A surface Cu atom (bonded to 9 Cu, and to O of the adsorbate; level with the adsorbate-free surface's top heavy atom) beside reacted MoOCl4 (split into Cl3MoO (on Cu) and Cl (on Cu)) on bare Cu(111) (coverage 1.14 per nm²) was studied in r²SCAN ΔSCF on r²SCAN+rVV10 geometries (remark: its lab check passed, but had no case like this; other products may be lower), where its copper 2p3/2 electron binding energy below the Fermi level after calibration against a single experimental peak equals 932.65 eV, its Cu 2p3/2 core-level shift with respect to the substrate line equals -0.15 eV, its initial-state Cu 2p3/2 chemical shift referenced to the substrate signal equals -0.12 eV and its final-state (screening) contribution to the Cu 2p3/2 binding energy shift from the substrate line equals -0.03 eV.